Computed values

Q: What does r2SCAN give for Ba2C3 in I-43d?
A: The magnetic moment is 0.00 μB per atom.

Task: estimate the r²SCAN+rVV10 result for MgHg3S4 in I-42m.
Answer: magnetic moment 0.00 μB per atom

Task: estimate the r2SCAN result for Li3TaO4 in P2/c.
Answer: magnetic moment 0.00 μB per atom

Q: What does r2SCAN give for rhombohedral ordered Sr$_{0.5}$Ca$_{0.5}$SnO$_3$ in R3?
A: The magnetic moment is 0.00 μB per atom.

Q: What does r2SCAN give for tetragonal La$_4$Zn$_2$O in I4/mmm?
A: The magnetic moment is 0.00 μB per atom.

Task: estimate the r2SCAN result for rhombohedral Ca$_3$NdO$_4$ in R$\bar{3}$m (remark: 4f moments left out).
Answer: magnetic moment 0.00 μB per atom

Task: estimate the r²SCAN+U result for NaCr2RhO8 in C2/m.
Answer: magnetic moment 0.00 μB per atom

Task: estimate the r²SCANh result for Ga3Ge2AsSe3 in P21.
Answer: magnetic moment 0.00 μB per atom

Task: estimate the r²SCAN+rVV10 result for orthorhombic BeSiN2 in Pna21.
Answer: magnetic moment 0.00 μB per atom

Q: What does r²SCAN+rVV10 give for tetragonal Sr$_3$SnSe$_2$S$_2$ in P4mm?
A: The magnetic moment is 0.00 μB per atom.

Task: estimate the PBEsol result for Ta2B2N in P-6m2.
Answer: magnetic moment 0.00 μB per atom

Q: What does r²SCAN+U give for monoclinic LiMoO$_3$ in Cc (remark: the magnetic order is undecided)?
A: The magnetic moment is 0.00 μB per atom.

Task: estimate the r2SCAN result for tetragonal CsN$_3$.
Answer: magnetic moment 0.00 μB per atom

Q: What does r2SCAN give for orthorhombic MgTi$_3$N$_4$ in Cmmm?
A: The magnetic moment is 0.00 μB per atom.

Q: What does r²SCAN+rVV10 give for tetragonal ZnSnP$_2$ in P$\bar{4}$m2?
A: The magnetic moment is 0.00 μB per atom.

Q: What does r²SCANh give for orthorhombic MgTe$_2$ in Pnnm?
A: The magnetic moment is 0.00 μB per atom.

Q: What does r2SCAN give for tetragonal Zr$_2$TiIr$_3$BiSb$_2$ in I$\bar{4}$m2?
A: The magnetic moment is 0.00 μB per atom.

Task: estimate the r2SCAN result for Ca4TlPb3 in R-3m.
Answer: magnetic moment 0.00 μB per atom

Task: estimate the r2SCAN result for Heusler Ru$_2$TaAl.
Answer: magnetic moment 0.00 μB per atom

Task: estimate the r²SCAN+U result for Ni2(PO4)F in P21/c.
Answer: magnetic moment 0.00 μB per atom

Task: estimate the r2SCAN result for Cu2GaBSe4 in I-4.
Answer: magnetic moment 0.00 μB per atom

Q: What does r2SCAN give for Li2Tl2HgCdS4 in P-4m2?
A: The magnetic moment is 0.00 μB per atom.

Q: What does r²SCAN+rVV10 give for trigonal Cu$_2$H in P$\bar{3}$m1?
A: The magnetic moment is 0.00 μB per atom.

Task: estimate the r²SCAN+U+rVV10 result for tetragonal Rb$_6$Mn$_2$ZrO$_2$F$_{10}$ in I4/mmm.
Answer: magnetic moment 0.00 μB per atom

Q: What does r2SCAN give for Cs2BeSnTe4 in C2/c?
A: The magnetic moment is 0.00 μB per atom.

Task: estimate the HSE06 result for monoclinic LiZnGaGeP$_2$S$_2$ in P2.
Answer: magnetic moment 0.00 μB per atom

Task: estimate the optB86b-vdW result for Zn2GaAl3 in Cmcm.
Answer: magnetic moment 0.00 μB per atom

Task: estimate the r²SCAN+rVV10 result for BaBi2 in Cmcm.
Answer: magnetic moment 0.00 μB per atom

Task: estimate the r²SCAN+rVV10 result for cubic Rb$_8$HfS$_4$ in F$\bar{4}$3m.
Answer: magnetic moment 0.00 μB per atom

Task: estimate the r²SCAN+D4 result for rhombohedral Y$_2$Bi$_2$Te$_3$ in R$\bar{3}$m.
Answer: magnetic moment 0.00 μB per atom

Q: What does rev-vdW-DF2 give for rhombohedral Ir$_3$Te$_4$ in R$\bar{3}$m?
A: The magnetic moment is 0.00 μB per atom.

Task: estimate the r²SCANh result for Ga2Se5 in Pnnm.
Answer: magnetic moment 0.00 μB per atom